Calculations on SrMg2PtIn in I4mm with r2SCAN yield a resistivity–mean free path product along the worst axis of 12.7 ×10⁻¹⁶ Ω m².
Calculations on La₃Pd₄Cu₄ in Immm, no. 71 with r2SCAN yield a resistivity–mean free path product along the worst axis of 32.8 ×10⁻¹⁶ Ω m².
Calculations on CdBiSb in P1, no. 1 with r²SCAN+rVV10 yield a resistivity–mean free path product along the worst axis of 19.5 ×10⁻¹⁶ Ω m².
With r2SCAN, we obtain for CaPdGa in Pnma, no. 62 a resistivity–mean free path product along the worst axis of 25.1 ×10⁻¹⁶ Ω m².
With r2SCAN, we obtain for Ti₂Rh₃Ge in Cmmm, no. 65 a resistivity–mean free path product along the worst axis of 26.0 ×10⁻¹⁶ Ω m².
With r2SCAN, we obtain for Ta2NbRu3 in P4/mmm a resistivity–mean free path product along the worst axis of 15.3 ×10⁻¹⁶ Ω m².
With r2SCAN, we obtain for Ta₂W₅Mo in Pbam, no. 55 a resistivity–mean free path product along the worst axis of 14.3 ×10⁻¹⁶ Ω m².
Calculations on Y₃Co₂Ga₄ in C2/m, no. 12 with r2SCAN yield a resistivity–mean free path product along the worst axis of 45.8 ×10⁻¹⁶ Ω m².